Calculated properties

DFT (LDA) predicts that Hf1 In5 Rh1 in P4/mmm has a volume of 20 Å³/atom. DFT (r2SCAN) gives AcLaTl2Te3Se in Cm (Cm order with 50% unlike pairs) a volume of 38 Å³/atom.